DFT results

When an isolated slab with 5 metal-atom layers built from bulk P21/c HfO2 in the (-111) orientation (2×1 lateral cell, bare surfaces) is calculated with LDA on r²SCAN+rVV10 geometries (remark: not checked against measurements), the surface energy γ (mean of both faces) is 1.40 J m⁻², the total energy relative to the bulk m-phase (P21/c) is 380.0 meV per cation and the magnitude of the vacuum potential step across the slab is 0.00 eV.